We ran DFT-r2SCAN on Cd2SnAs2 (P-3m1, #164) and found that its formation enthalpy is -0.08 eV/atom. We ran DFT-r2SCAN on HgIn3 (R-3m, #166) and found that its formation enthalpy is -0.01 eV/atom.